LuInGa2O6 (P-3m1) | DFT-PBEsol | lowest Γ-point phonon frequency excluding acoustic modes (imaginary reported as negative) 77.92 cm⁻¹ | orientationally averaged electronic relative permittivity ε$_r$,∞ 4.362 | orientationally averaged refractive index in the long-wavelength limit 2.089 | birefringence Δn (n$_e$ − n$_o$) -0.005
wurtzite zinc sulphide, -1.6% biaxial strain parallel to (0001) | DFT-PBEsol | lowest Γ-point phonon frequency excluding acoustic modes (imaginary reported as negative) 70.45 cm⁻¹ | orientationally averaged electronic relative permittivity ε$_r$,∞ 6.008 [experiment: unstrained ZnS (phase not stated): electronic permittivity 5.13]
2H delafossite silver indium oxide | DFT-PBEsol | lowest Γ-point phonon frequency excluding acoustic modes (imaginary reported as negative) 28.86 cm⁻¹
ZnBaC$_2$O$_6$ (#166) | DFT-PBEsol | lowest Γ-point phonon frequency excluding acoustic modes (imaginary reported as negative) -109.6 cm⁻¹ | orientationally averaged electronic relative permittivity ε$_r$,∞ 3.138 | orientationally averaged refractive index in the long-wavelength limit 1.772 | birefringence Δn (n$_e$ − n$_o$) -0.233